Calculated properties

HSE06 run on mercuric molybdate (I41/a, tetragonal) finished: calculated bandgap = 2.90 eV
r2SCAN+SOC run on strontium platinum lithium antimonide (Sr2Pt3LiSb4) (P-4m2, tetragonal) finished: electronic DOS in a window of about ±0.2 eV centered on the Fermi energy = 0.364 states/eV per atom